Task: estimate the r²SCAN result for hexagonal Sn2Pd4LaSr (P-6m2).
Answer: atomic volume 23.1 Å3/atom

Task: estimate the r²SCAN result for orthorhombic NiCoZr (Imma).
Answer: atomic volume 13.8 Å3/atom

Task: estimate the r²SCAN result for orthorhombic Al4PtY (Cmcm).
Answer: atomic volume 18.3 Å3/atom

Task: estimate the r²SCAN result for orthorhombic Th3LaS4 (Cmmm).
Answer: atomic volume 23.9 Å3/atom